DFT results

BaSr₂RhO₅ [Immm]
functional: r2SCAN
volume: 15.1 Å³ per atom

Nb₃Se [Pm3̄n]
functional: PBEsol
volume: 16.5 Å³ per atom

TaNbCo₃Al₃ [P4mm]
functional: PET-OMat-S (machine-learned potential)
volume: 14.1 Å³ per atom

Cu₄Zn₂Sn₂SeS₃Te₄ [Cm]
functional: PBEsol
volume: 23.9 Å³ per atom

Au₆CuIn₂ [P4₂/mnm]
functional: PBEsol
volume: 17.2 Å³ per atom

Sn2SbTe4 [Fdd2]
functional: r2SCAN
volume: 34.6 Å³ per atom

BaSrRu₂O₆ [Imm2]
functional: OFR2
volume: 12.4 Å³ per atom

Ta₁₂Os₃Ru [I4/mmm]
functional: PET-OMat-S (machine-learned potential)
volume: 17.2 Å³ per atom